Simulation summary

crystal & space group & system & method & remark & result \\
\hline
rutile VO2 & - & +1.5% uniaxial strain parallel to [110] & GGA-PBEsol & - & DOS within ~0.2 eV of E_F 0.518 states/eV per atom; spin polarisation in the vicinity of the Fermi level 79.28 %; max. atomic spin moment m_s 0.805 μB; E(ε) − E(0) 3.053 meV/atom; σ_uniaxial (tensile > 0) 6.728 GPa \\
Pd3In4 & C2/m & - & MS-B86bl & - & DOS within ~0.2 eV of E_F 0.374 states/eV per atom \\
ScTa6Nb2 & P-3m1 & - & TM & - & DOS within ~0.2 eV of E_F 1.201 states/eV per atom \\
hafnium tin telluride HfSn2Te6 & C2/m & -1.5% uniaxial strain parallel to [001] & rev-vdW-DF2 & doubtful & DOS within ~0.2 eV of E_F 0.656 states/eV per atom \\
Mg-Zr-Pt-Ga compound MgZrPt4Ga2 & Amm2 & ε_biax = +1% in the (001) plane & GGA-PBEsol & - & DOS within ~0.2 eV of E_F 0.353 states/eV per atom; E(ε) − E(0) 2.010 meV/atom; avg. in-plane stress (+ = tension) 2.002 GPa \\
HfTiGe & P4/nmm & +1% biaxial strain in the (110) plane & GGA-PBEsol & - & DOS within ~0.2 eV of E_F 0.793 states/eV per atom; E(ε) − E(0) 3.250 meV/atom; avg. in-plane stress (+ = tension) 3.092 GPa \\
Ag-Zn-Bi compound AgZnBi & C2/m & +2.4% biaxial strain parallel to (010), zero out-of-plane strain & r²SCAN & - & DOS within ~0.2 eV of E_F 0.248 states/eV per atom; E(ε) − E(0) 7.908 meV/atom; avg. in-plane stress (+ = tension) 2.091 GPa \\
Ta4Mo2C3 & P3m1 & - & GGA-PBEsol & doubtful: the average over energy may be far from the value at the Fermi level itself, and can even change the other way & DOS within ~0.2 eV of E_F 0.344 states/eV per atom \\
Ti-Ta-W compound TiTaW4 & F-43m & - & WC & - & DOS within ~0.2 eV of E_F 0.538 states/eV per atom \\
MnFeGe & Pmmn & - & HSE & - & DOS within ~0.2 eV of E_F 0.383 states/eV per atom; spin polarisation in the vicinity of the Fermi level -17.55 %; max. atomic spin moment m_s 3.590 μB \\
La-Hg-Ga compound LaHgGa & P63/mmc & using the LaZnGa cell parameters & HSE & - & DOS within ~0.2 eV of E_F 0.489 states/eV per atom \\
Ru-Co-Al compound Ru4CoAl5 & P4/mmm & using the Cu4CoAl5 cell parameters & r²SCAN & - & DOS within ~0.2 eV of E_F 0.641 states/eV per atom \\
magnesium cadmium tin telluride MgCd2Sn2Te5 & R-3m & - & revTPSS & - & DOS within ~0.2 eV of E_F 0.119 states/eV per atom \\
YPt2Ni & P4/mmm & - & BEEF-vdW & - & DOS within ~0.2 eV of E_F 0.778 states/eV per atom; average band velocity magnitude at E_F 3.182 10⁵ m/s; spin polarisation in the vicinity of the Fermi level -48.82 %; Hill shear modulus 65.49 GPa; Hill-averaged Young's modulus 170.3 GPa; elastic stiffness c11 202.1 GPa \\
hafnium palladium nickel silicide Hf2PdNiSi4 & Pm & - & optB88-vdW & - & DOS within ~0.2 eV of E_F 0.514 states/eV per atom \\
Sn2Te & Cmcm & - & mBEEF & - & DOS within ~0.2 eV of E_F 0.102 states/eV per atom \\
Y-Pd-Pt-Al compound Y4PdPtAl2 & Pmm2 & - & r²SCAN & - & DOS within ~0.2 eV of E_F 0.907 states/eV per atom \\
Sc-Ru-Cu-Sn compound ScRuCuSn & F-43m & using the ScCoCuSn cell parameters & HSE12s & - & DOS within ~0.2 eV of E_F 0.492 states/eV per atom; average band velocity magnitude at E_F 6.059 10⁵ m/s \\
manganese bismuth phosphide Mn6Bi2P & P-62m & non-spin-polarized & optB88-vdW & - & DOS within ~0.2 eV of E_F 2.403 states/eV per atom \\
platinum nickel germanide PtNi2Ge4 & R-3m & +2.4% biaxial strain parallel to (0001), zero out-of-plane strain & DFT-LDA & - & DOS within ~0.2 eV of E_F 0.348 states/eV per atom; E(ε) − E(0) 17.17 meV/atom; avg. in-plane stress (+ = tension) 7.281 GPa \\
Y2NBi & P4/nmm & - & vdW-DF-C09 & - & DOS within ~0.2 eV of E_F 0.115 states/eV per atom \\
niobium molybdenum aluminum carbide NbMoAlC & P-3m1 & - & MS0 & - & DOS within ~0.2 eV of E_F 0.369 states/eV per atom \\
Si5CSn4 & R3m & - & optPBE-vdW & - & DOS within ~0.2 eV of E_F 0.076 states/eV per atom \\
CuAlOSe & P4/nmm & at 1 GPa & DFT-LDA & - & DOS within ~0.2 eV of E_F 0.249 states/eV per atom \\